{"formula": "Ti2Mn4Al3", "sg": "P-3m1, no. 164", "xc": "PBEsol+SOC", "net spin moment [μB per atom]": 0.33}
{"formula": "LiBa2PtO6", "sg": "I4/mmm, no. 139", "xc": "r²SCAN", "density of states within about 0.4 eV of the Fermi energy [states/eV per atom]": 0.710}
{"formula": "stillwellite-type lead borophosphate", "xc": "PBEsol", "photon energy at which the absorption coefficient reaches 10 μm⁻¹ [eV]": 4.869, "589 nm reflectivity [%]": 11.19, "refractive index at a wavelength of 589 nm": 2.005, "imaginary refractive index (589 nm)": 0.000, "refractive index at a wavelength of 193 nm": 2.591, "imaginary refractive index (193 nm)": 0.926}
{"formula": "MAX-phase Mo2GaC", "case": "+0.75% uniaxial strain along [11-20]", "xc": "r²SCAN+rVV10", "density of states within about 0.2 eV of the Fermi energy [states/eV per atom]": 0.538}
{"formula": "MnS (manganese sulfide)", "sg": "P63mc, no. 186", "case": "on the lattice of MgS", "xc": "SCAN", "calculated Eg [eV]": 0.92}
{"formula": "CsTiSe2", "sg": "C2/c, no. 15", "case": "-1% biaxial strain in the (100) plane", "xc": "PBEsol", "cell volume per atom [Å³ per atom]": 33.7}
{"formula": "tungsten bronze K2LaNb5O15", "case": "-2.4% biaxial strain in the (001) plane", "xc": "GW (G0W0@r²SCAN)", "calculated Eg [eV]": 3.17}
{"formula": "Fe2Mn3Pd4", "sg": "C2/m, no. 12", "xc": "PET-OMat-S (machine-learned potential)", "remark": "not the ground state", "lowest zone-centre optic mode frequency (negative when imaginary) [cm-1]": 63.42}
{"formula": "IrGa", "sg": "Pnma, no. 62", "case": "on the lattice of IrSi", "xc": "SCAN", "589 nm reflectivity [%]": 49.62, "refractive index at a wavelength of 589 nm": 2.749, "imaginary refractive index (589 nm)": 2.788, "refractive index at a wavelength of 193 nm": 2.128, "imaginary refractive index (193 nm)": 1.790}
{"formula": "Pt2NiAgCo8", "sg": "P2/m", "xc": "EAM (force field)", "bulk modulus [GPa]": 181}
{"formula": "L12 triiron aluminide", "sg": "Pm-3m, no. 221", "xc": "LDA", "cell volume per atom [Å³ per atom]": 11.1}
{"formula": "BaIn2", "sg": "P6/mmm, no. 191", "xc": "SG4", "elastic modulus C13 [GPa]": 25.21, "elastic modulus C33 [GPa]": 23.97, "elastic modulus C44 [GPa]": 29.96, "Poisson's ratio νH in the Hill approximation": 0.221, "vL (polycrystal) [km/s]": 3.006, "shear sound speed (polycrystalline) [km/s]": 1.800}
{"formula": "KTlCdHfS4", "sg": "I222", "xc": "r²SCAN", "calculated Eg [eV]": 3.15}
{"formula": "NbRh2Co", "sg": "P4/mmm", "xc": "vdW-DF-cx", "density of states within about 0.2 eV of the Fermi energy [states/eV per atom]": 0.712, "average Fermi velocity [10⁵ m/s]": 4.046}
{"formula": "Mo2ReS3Se3", "sg": "Cm, no. 8", "xc": "HSE06+D3(BJ)", "density of states within about 0.2 eV of the Fermi energy [states/eV per atom]": 0.267}
{"formula": "Hf2ZrCr3N6", "sg": "P-62m, no. 189", "xc": "MS-B86bl", "remark": "doubtful: the average over energy may be far from the value at the Fermi level itself, and can even change the other way", "density of states within about 0.4 eV of the Fermi energy [states/eV per atom]": 0.635}